First-principles data

At the DFT-r2SCAN level, a Ga atom (bonded to 4 O; to 5 O without the defect; 3.59 Å from the defect) at interstitial H (charge -1; as H on metal; nearest metals In at 1.9 Å, In at 2.3 Å, Ga at 3.2 Å, In at 3.2 Å and In at 3.3 Å) in amorphous InGaZnO4 of low density (5.53 g/cm³) (remark: such values missed their lab check; a learned potential made the glass; usually not the lowest form at this charge) shows a quadrupole interaction constant C_Q of the ⁷¹Ga nucleus of 17.0 MHz and an electric field gradient asymmetry parameter of 0.72.